Simulation summary

Calculations on Ag_{i} in wurtzite GaN (charge +2, spin 1/2, about Cs symmetry, nucleus: Ga with 4 N at 1.85 to 2.11 Å, 1 Ag at 2.35 Å and 3 Ga at 2.58 to 2.67 Å, part of the defect, 3.54 Å from the atom with the most spin) with PBEsol on HSE06 geometries (remark: the isotropic part lacks core polarization) yield a ⁶⁹Ga isotropic hyperfine coupling of 26.1 MHz and a ⁶⁹Ga anisotropic hyperfine parameter b (A∥ = a + 2b) of 0.56 MHz.

With HSE06, we obtain for a Be_{Ga}-V_{O} pair in beta-Ga2O3 [C2/m] (charge 0, spin 1/2, on the Ga site with 4 O at a mean 1.84 Å and the O site with 3 Ga at a mean 1.91 Å, about Cs symmetry, nucleus: Ga with 5 O at 1.93 to 2.07 Å, with the most spin, mean of 2 alike) (remark: this charge is never the stable one; the isotropic part lacks core polarization) a ⁶⁹Ga isotropic hyperfine coupling of 1204 MHz and a ⁶⁹Ga anisotropic hyperfine parameter b (A∥ = a + 2b) of 32.9 MHz.